cubic Al4As3Bi (No. 215); PBEsol; volume: 24.9 Å³ per atom
cubic Pt-Mn compound PtMn (No. 221); r²SCAN-L (remark: not the ground state); magnetic moment: 2.26 μB per atom
monoclinic sodium hafnium oxide Na2Hf2O5 (No. 12); r²SCAN+D3(BJ)-ATM (remark: doubtful); hole mass (harmonic mean over directions): 3.507 m_e
orthorhombic vanadium niobium carbide VNbC2 (No. 25); LDA; volume: 10.1 Å³ per atom